Q: What does r2SCAN with independent particles and HSE06's gap, at 247 nm give for Cs₂VOF₅ (I4mm) (gap: HSE06, wavelength: 247, thickness: 500)?
A: The index of refraction at 247 nm is 1.81 and the birefringence value (Δn) at λ = 247 nm is 0.278.